1. added Mo atom in a-AlN, charge state q = +2, electron chemical potential at midgap, average over the cells' most stable sites: DFT-r2SCAN (remark: not checked against measurements; a learned potential made the glass) incorporation energy with respect to bulk Mo 3.71 eV, formation energy with μ_Mo set to the energy of an isolated Mo atom -1.91 eV